{"formula": "Cl-terminated Si(100)-(2×1) (one Cl per dimer atom)", "case": "one impact of a neutral 50 eV Ar atom, incident at 55° from the normal, on a line that passes 0.91 Å from Cl 1.9 Å above the top and 1.65 Å from Si 1.2 Å below the top, slab at 0 K, at the moment of the greatest force on the projectile", "xc": "r²SCAN+rVV10 on r²SCAN geometries", "remark": "not checked against measurements; one trajectory, not a mean", "P.E. w.r.t. the resting slab and a non-interacting projectile [eV]": 17.02}